HSE06 run on In₄GaAl₃N₈ (Cm), V(N)⁰ center (site 3 of 8), calculated in a cell of 32 atoms finished: theoretical widest band gap in the vicinity of the Fermi level = 2.021 eV, theoretical highest occupied to lowest unoccupied eigenvalue gap = 0.000 eV